DFT results

PBEsol ΔSCF on r2SCAN+rVV10 geometries predicts that a surface Al atom (bonded to 5 O, and to F of the adsorbate; 2.0 Å below the adsorbate-free surface's top heavy atom) beside intact adsorbed TaF5 on am-Al<sub>2</sub>O<sub>3</sub> with a surface OH concentration of 7.2 per nm² (coverage 0.90 per nm²) (remark: its lab check passed, but had no case like this; one small patch, and a learned potential made the glass; the surface is metastable, as it has a lower form; a bond of the surface opens) has an Al 2p3/2 binding energy shift relative to the substrate peak of 0.45 eV.